Simulation summary

Calculations on gaseous InHEt2 (name: diethylhydridoindium) with ωB97M-V without VV10//ωB97X-D3(BJ) (remark: not checked against measurements) yield an average static electronic dipole polarizability of 13.5 Å^3. Calculations on gaseous Se(iPr)Cl (name: chloro(isopropyl)selenium) with ωB97M-V without VV10//ωB97X-D3(BJ) (remark: not checked against measurements) yield an average static electronic dipole polarizability of 12.0 Å^3. With ωB97M-V without VV10//ωB97X-D3(BJ), we obtain for gaseous GeMe2(OMe) (name: methoxodimethylgermanium) (remark: not checked against measurements) an average static electronic dipole polarizability of 11.8 Å^3. Calculations on gaseous HfCl2(NMe2) (name: dichloro(dimethylamido)hafnium) with ωB97M-V without VV10//ωB97X-D3(BJ) (remark: not checked against measurements) yield an average static electronic dipole polarizability of 16.3 Å^3. With ωB97M-V without VV10//ωB97X-D3(BJ), we obtain for gaseous SbEt2 (name: diethylantimony) (remark: not checked against measurements) an average static electronic dipole polarizability of 14.4 Å^3. With ωB97M-V without VV10//ωB97X-D3(BJ), we obtain for gaseous InMe2(SiH3) (name: dimethyl(silyl)indium) (remark: not checked against measurements) an average static electronic dipole polarizability of 14.7 Å^3. Calculations on gaseous GaH(OH)2 (name: hydridodihydroxogallium) with ωB97M-V without VV10//ωB97X-D3(BJ) (remark: not checked against measurements) yield an average static electronic dipole polarizability of 5.47 Å^3. Calculations on gaseous SnF4(OH2) (name: aquatetrafluorotin) with ωB97M-V without VV10//ωB97X-D3(BJ) (remark: not checked against measurements) yield an average static electronic dipole polarizability of 6.23 Å^3. With ωB97M-V without VV10//ωB97X-D3(BJ), we obtain for gaseous NiO2 (name: nickel dioxide) (remark: not checked against measurements; a ground state's spin is unsure) an average static electronic dipole polarizability of 4.96 Å^3. With ωB97M-V without VV10//ωB97X-D3(BJ), we obtain for gaseous Mo(NtBu)2Me (name: bis(tert-butylimido)(methyl)molybdenum) (remark: not checked against measurements) an average static electronic dipole polarizability of 27.1 Å^3. Calculations on gaseous Hf(NH2)3(NMe2) (name: triamido(dimethylamido)hafnium) with ωB97M-V without VV10//ωB97X-D3(BJ) (remark: not checked against measurements) yield an average static electronic dipole polarizability of 15.8 Å^3. Calculations on gaseous Rh(acac)(CO) (name: (acetylacetonato)(carbonyl)rhodium) with ωB97M-V without VV10//ωB97X-D3(BJ) (remark: not checked against measurements) yield an average static electronic dipole polarizability of 18.2 Å^3.